Crystal & Space group & Case & Method & Remark & Top optical phonon [cm-1] \\
\hline
Zn$_{2}$Hg$_{3}$Te$_{5}$ & I$\bar{4}$m2 & uniaxial strain ∥ [001]: +1.2% & PBEsol & without LO-TO splitting & 179 \\
TiAl3-type InPd$_{3}$ & - & under biaxial strain of -1% in the (110) plane & PET-OMAD-S (machine-learned potential) & without LO-TO splitting & 207 \\
Ga3BP4 & R3m & - & MACE-MPA-0 (machine-learned potential) & without LO-TO splitting & 560 \\
Zn$_{3}$HgCd$_{2}$Te$_{6}$ & P3m1 & - & r2SCAN & without LO-TO splitting & 191 \\